First-principles data

1. nickel(II) dicyanamide (NiC4N6) (No. 136), Sb_Ni defect, 1 in 4: r2SCAN meta-GGA (remark: doubtful: the cells may differ in a second way, such as a distortion that only some of them made, so their differences needn't come from the stated change) substitutional energy 2.94 eV
2. FePdSb4 (No. 14), (001) slab, 12.8 Å film: r2SCAN meta-GGA (remark: doubtful: it includes the strain energy of another functional's geometry) surface energy 0.53 J m⁻²